Calculated properties

WSe₂ monolayer, one impact of a neutral 25 eV Ar atom, θ_in = 0°, aimed 0.1 Å from the uppermost W atom along a line 1.84 Å and 1.87 Å from top Se atoms, surface at 0 K, depth below the host's top atom, negative if above | r2SCAN molecular dynamics (remark: one trajectory, not a mean) | depth of the incident particle at 45.4 fs: -0.19 angstrom | depth of the incident particle at 63.8 fs: -0.81 angstrom | depth of the incident particle at 77 fs: -1.47 angstrom | depth of the incident particle at 89.3 fs: -2.12 angstrom | depth of the incident particle at 101.4 fs: -2.77 angstrom | depth of the incident particle at 113.5 fs: -3.42 angstrom
bare Cu(111), one impact of a neutral 25 eV Cl atom, incident along the normal, aimed at a point 0.1 Å from the highest Cu atom, on a line that passes 0.10 Å from Cu at the top and 1.36 Å from Cu 2.1 Å below the top, slab at 0 K, depths below the host's highest atom, negative above it | r2SCAN molecular dynamics (remark: one trajectory, not a mean) | depth of the incident particle at 0.7 fs: -3.26 angstrom | depth of the incident particle at 5.9 fs: -2.63 angstrom | depth of the incident particle at 11 fs: -2.00 angstrom | depth of the incident particle at 16.5 fs: -1.38 angstrom | depth of the incident particle at 18.7 fs: -1.23 angstrom | depth of the incident particle at 32.6 fs: -1.59 angstrom
(1̄11)-oriented hydroxylated monoclinic HfO₂ with 2.3 terminal and 2.3 bridging OH per nm², after 4.6 per nm² of its OH were swapped for Cl, one impact of a neutral 25 eV Ar atom, normal incidence, aimed 0.1 Å from the highest Hf atom, on a line passing 1.97 Å from an Cl 1.2 Å above the top and 0.10 Å from an Hf 0.3 Å below the top, slab at 0 K, depths below the host's highest atom, negative above it | r2SCAN molecular dynamics (remark: one trajectory, not a mean) | depth of the incident particle at 1.2 fs: -4.33 angstrom | depth of the incident particle at 7.1 fs: -3.68 angstrom | depth of the incident particle at 13 fs: -3.04 angstrom | depth of the incident particle at 19 fs: -2.40 angstrom | depth of the incident particle at 25.2 fs: -1.78 angstrom | depth of the incident particle at 33.4 fs: -1.24 angstrom
pristine W(110), one impact of a neutral 75 eV Ar atom, perpendicular incidence, nominal impact point 0.1 Å from the midpoint of the top layer's widest interatomic gap, incidence axis 1.57 and 1.73 Å from W atoms in that layer, T_s = 0 K, depth zero at the host's topmost atom and increasing into the bulk | r2SCAN molecular dynamics (remark: one trajectory, not a mean) | depth of the incident particle at 22.2 fs: -0.09 angstrom | depth of the incident particle at 26.7 fs: 0.55 angstrom | depth of the incident particle at 31.5 fs: 1.05 angstrom | depth of the incident particle at 74.8 fs: 1.29 angstrom | depth of the incident particle at 183.5 fs: 0.52 angstrom | depth of the incident particle at 248.4 fs: -1.31 angstrom
pristine Mo(110), one impact of a neutral 25 eV Xe atom, normally incident on a substrate at 0 K, aimed 0.1 Å off the outermost molybdenum atom, along a line 0.10 Å from top-layer molybdenum and 1.47 Å from molybdenum 2.1 Å beneath the top, depths from the outermost substrate atom, negative on the vacuum side | r2SCAN molecular dynamics (remark: one trajectory, not a mean) | depth of the incident particle at 1.3 fs: -4.57 angstrom | depth of the incident particle at 11.6 fs: -3.95 angstrom | depth of the incident particle at 22.3 fs: -3.30 angstrom | depth of the incident particle at 33 fs: -2.65 angstrom | depth of the incident particle at 44.2 fs: -2.01 angstrom | depth of the incident particle at 52.2 fs: -1.66 angstrom
SiO₂ α-quartz (0001) with 9.7 geminal Si–OH per nm², following replacement of 9.7 OH per nm² with F, one impact of a neutral 25 eV Ar atom, normal incidence, aimed 0.1 Å from the highest Si atom, on a line passing 0.91 Å from an F 1.3 Å above the top and 0.10 Å from an Si at the top, slab at 0 K, depths below the host's highest atom, negative above it | r2SCAN molecular dynamics (remark: one trajectory, not a mean) | depth of the incident particle at 63.9 fs: -1.33 angstrom | depth of the incident particle at 127.5 fs: -1.94 angstrom | depth of the incident particle at 210.1 fs: -2.93 angstrom | depth of the incident particle at 251.5 fs: -3.43 angstrom | depth of the incident particle at 334.7 fs: -4.47 angstrom
bare non-crystalline Al₂O₃, one impact of a neutral 25 eV Ar atom, at normal incidence, aim 0.1 Å from the highest Al, passing 0.10 Å from Al 0.5 Å beneath the top and 1.69 Å from O at the top, slab at T = 0 K, depths relative to the highest host atom (positive below, negative above) | r2SCAN molecular dynamics (remark: one trajectory, not a mean; a learned potential made the glass) | depth of the incident particle at 1.2 fs: -3.37 angstrom | depth of the incident particle at 7.1 fs: -2.72 angstrom | depth of the incident particle at 13 fs: -2.07 angstrom | depth of the incident particle at 19 fs: -1.42 angstrom | depth of the incident particle at 25.9 fs: -0.83 angstrom | depth of the incident particle at 27.4 fs: -0.76 angstrom
pristine (100) facet of TiN, one impact of a neutral 50 eV Ar atom, incident at 30° from the normal, on a line that passes 0.06 Å from N at the top and 1.98 Å from Ti 0.2 Å below the top, slab at 0 K, depths below the host's highest atom, negative above it | r2SCAN molecular dynamics (remark: one trajectory, not a mean) | depth of the incident particle at 26.3 fs: -0.81 angstrom | depth of the incident particle at 27.5 fs: -0.71 angstrom | depth of the incident particle at 62.8 fs: 0.10 angstrom | depth of the incident particle at 150.7 fs: -0.87 angstrom | depth of the incident particle at 193.5 fs: -2.76 angstrom | depth of the incident particle at 219.7 fs: -4.05 angstrom
F-modified Si(100) (13.5 F nm⁻² added to the bare p(2×2) buckled-dimer reconstruction), one impact of a neutral 15 eV Ar atom, incident along the normal, aimed at a point 0.1 Å from the highest atom, which is F, on a line that passes 0.10 Å from F 1.0 Å above the top and 1.01 Å from Si 0.2 Å below the top, slab at 0 K, depths below the host's highest atom, negative above it | r2SCAN molecular dynamics (remark: one trajectory, not a mean) | depth of the incident particle at 1.3 fs: -4.21 angstrom | depth of the incident particle at 8.9 fs: -3.56 angstrom | depth of the incident particle at 16.7 fs: -2.92 angstrom | depth of the incident particle at 23.9 fs: -2.42 angstrom | depth of the incident particle at 27.8 fs: -2.24 angstrom | depth of the incident particle at 55.4 fs: -1.64 angstrom
reconstructed clean β-Si₃N₄(0001), one impact of a neutral 25 eV Ar atom, normally incident, aimed 1.78 Å from N at depth 0.8 Å and 0.46 Å from Si at depth 1.9 Å, substrate temperature 0 K, depths relative to the highest substrate atom, negative above it | r2SCAN molecular dynamics (remark: one trajectory, not a mean) | depth of the incident particle at 42.3 fs: 0.73 angstrom | depth of the incident particle at 58.6 fs: 0.37 angstrom | depth of the incident particle at 74.4 fs: -0.17 angstrom | depth of the incident particle at 89.1 fs: -0.77 angstrom | depth of the incident particle at 117 fs: -2.01 angstrom | depth of the incident particle at 130.8 fs: -2.64 angstrom